r2SCAN+U run on LiMnPO4 [Cmcm] finished: hole effective mass along [100] = 3.1 m_e, hole effective mass along the b axis = 6.9 m_e, m_h* along c = 8.5 m_e
DFT (r2SCAN) run on Ca2BiInO6 [P2_1/c] finished: hole effective mass at 4 degrees from the direction perpendicular to the ab plane = 1.9 m_e, hole effective mass along the b axis = 4.2 m_e, m* of holes at 4° from the a-axis = 6.7 m_e
DFT (r2SCAN) run on Rb2LiCuH4 [Fddd] finished: hole effective mass along [100] = 2.0 m_e, m_h* along c = 5.8 m_e, hole effective mass along the b axis = 17 m_e
r2SCAN+rVV10 run on C5H10Ag2N4S2 [P2/c] finished: hole effective mass m_h* at 25° from the (100) normal = 1.5 m_e, hole effective mass along the b axis = 8.9 m_e, hole eff. mass (3° from [10−1]) = 11 m_e
r2SCAN+rVV10 run on Tl3MgIn3Br8 [R-3m] finished: effective hole mass parallel to the ab plane = 0.76 m_e, m_h* along c = 0.57 m_e
r2SCAN+rVV10 run on CF4 [C2/c] finished: hole effective mass along the b axis = 10 m_e, m* of holes at 14° from the a-axis = 17 m_e, hole effective mass at 14 degrees from the direction perpendicular to the ab plane = 47 m_e
DFT (r2SCAN) run on K3CrRh2Se6 [C2/m] finished: m* of holes at 16° from the a-axis = 0.95 m_e, hole effective mass along the b axis = 1.6 m_e, hole effective mass at 16 degrees from the direction perpendicular to the ab plane = 3.7 m_e
DFT (r2SCAN) run on Ba2Zn2O2TeSe [P3m1] finished: effective hole mass parallel to the ab plane = 0.49 m_e
r2SCAN+U run on BaYFe4O7 [C2] finished: hole effective mass along the b axis = 5.3 m_e, hole effective mass at 2 degrees from the direction perpendicular to the ab plane = 6.6 m_e
r2SCAN+rVV10 run on K2Ti(OH)6 [R-3] finished: effective hole mass parallel to the ab plane = 7.2 m_e, m_h* along c = 4.8 m_e
r2SCAN+rVV10 run on Cs2Cd2AsP [P4mm] finished: effective hole mass parallel to the ab plane = 0.36 m_e, m_h* along c = 4.2 m_e
DFT (r2SCAN) run on RhAsTe [Pca2_1] finished: hole effective mass along the b axis = 0.28 m_e, hole effective mass along [100] = 0.29 m_e, m_h* along c = 0.47 m_e
r2SCAN+U+rVV10 run on CaMnCl4 [P2/m] finished: hole effective mass along the b axis = 1.4 m_e, effective mass of holes in the [101] direction = 2.8 m_e
DFT (r2SCAN) run on Ga2Al2Sb2O9 [Pbam] finished: hole effective mass along [100] = 1.9 m_e, hole effective mass along the b axis = 4.9 m_e, m_h* along c = 5.2 m_e
DFT (r2SCAN) run on La2AlN3 [C2/c] finished: hole effective mass at 19 degrees from the direction perpendicular to the ab plane = 0.89 m_e, m* of holes at 19° from the a-axis = 1.7 m_e, hole effective mass along the b axis = 1.8 m_e
r2SCAN+U run on Y2ScVO6 [R3] finished: m_h* along c = 16 m_e